DFT results

Task: estimate the r2SCAN meta-GGA result for an O atom (bonded to 1 In, 1 Ga and 1 Zn; 2.75 Å from the defect) at an O vacancy (charge +2; the missing O was bonded to 2 In and 2 Zn; nearest metals Zn at 1.6 Å, Zn at 1.9 Å, In at 2.5 Å, In at 2.6 Å and Ga at 3.0 Å) in amorphous InGaZnO4 (cooled at 270 K/ps) (remark: such values missed their lab check; a learned potential made the glass; includes a lasting rearrangement of the glass; the sign means little, as η is near 1).
Answer: oxygen-17 quadrupolar coupling C_Q -3.95 MHz and electric-field-gradient (EFG) asymmetry η 0.95

Q: What does one-shot HSE06 on r2SCAN+rVV10 orbitals and geometries give for a free-standing (111) slab of polar orthorhombic (Pca21) ZrO₂ with 3 cation layers (polar axis c, with 4 × (O replaced by 2 F) on each face per 46 Å² cell) (remark: not checked against measurements; includes the effect of the field from its faces' net charge; it may have no barrier to the lower form; only metastable)?
A: The surface excess energy per unit area, averaged over the top and bottom surfaces and referenced to the crystal and free HF and H₂O at 0 K is -0.892 J/m2, the formation energy relative to bulk monoclinic P21/c and gas-phase HF and H₂O at 0 K is -362.0 meV per cation and the E_sub per substitution of 2 F for one O on the pristine slab, using HF and producing H₂O (negative when energetically favoured) is -1.488 eV.

Q: What does r2SCAN+rVV10 give for SiCl₄ adsorbed on α-cristobalite SiO₂(101) with 4.9 NH₂ per nm² (coverage 0.61 per nm², intact) (remark: not checked against measurements; the surface is metastable, as it has a lower form)?
A: The electronic adsorption energy ΔE_ads, exothermic negative is -0.53 eV.

Task: estimate the r2SCAN meta-GGA result for Sr on Hf's site in monoclinic HfO2 [P21/c] (net spin 2 μB at charge +2 and 1 μB at charge +1, in a metastable form at charge +2) (remark: one charge would lose its carrier to a band; depends on the cell's size; such energies were too low in their lab check).
Answer: vertical transition energy for radiative electron capture, initial charge state +2 4.43 eV

Q: What does r2SCAN+rVV10 give for the reaction Si2H6(g) → Si2H5* + H* (dissociative adsorption) at two neighbouring rebonded atoms at a step's foot (bare Si and bare Si) on bare Si(001)-(2×1) surface with rebonded SB steps (4.73 nm² cell) (remark: a structure isn't fully relaxed; the steps were kept buckled, though a level form with spins is lower in some methods)?
A: The Si–Si distance for the bond formed in the reaction, in the product is 2.34 angstrom and the H-Si bond length of the newly formed bond in the product is 1.49 angstrom.

Q: What does B2GP-PLYP-D3(BJ)//ωB97X-D3(BJ) give for the gas-phase dissociative electron attachment e⁻ + SnH2I2 → SnHI2⁻ + H (remark: not checked against measurements)?
A: The thermodynamic energy threshold E_thr at 0 K is -0.53 eV.

Q: What does RPBE give for grain-boundary Ti in bcc Mo, S3 (112)[1-10] symmetric tilt boundary (one solute atom per 0.73 nm²) (remark: the same calculation in r2SCAN missed its lab check)?
A: The segregation energy at the preferred site with respect to the substitutional position in bulk Mo (negative = exothermic) is 0.13 eV.

Task: estimate the r2SCAN+rVV10 result for the reaction [C6H15O3Si]* + Ru(tmm)(CO)3 → [C6H15O3Si]Ru(tmm)(CO)2* + CO (Ru(tmm)(CO)3 = tricarbonyl(trimethylenemethane)ruthenium) at a full inhibitor layer of trimethoxy(propyl)silane (bound by Si(nPr)(OMe)3 → SiC6H15O3* + ½ H2; 1.9 per nm²) on clean Ru(0001) (1.57 nm² cell) (remark: not checked against measurements).
Answer: ΔE, separated reactants → adsorbed products 0.98 eV